Simulation summary

When C14H12Cl2N2 (space group P21/c) is calculated with r²SCAN + SOC, the spin splitting ΔEVB is 0.00 meV, the spin-splitting parameter α of the valence band is 0.00 eV Å, the SOC-induced conduction-band spin splitting is 0.00 meV and the conduction band spin splitting parameter αc is 0.00 eV Å.

When As3Cu2Ge2P (space group C2) is calculated with r²SCAN (remark: metallic, and in good metals electrons carry most of the heat), the bulk-to-shear modulus ratio is 3.68, the longitudinal wave velocity is 4.50 km s⁻¹, the speed of sound (transverse waves) is 2.01 km s⁻¹, the average acoustic velocity is 2.27 km s⁻¹, the Debye temperature θD is 247 K and the lower limit of lattice thermal conductivity is 0.63 W m-1 K-1.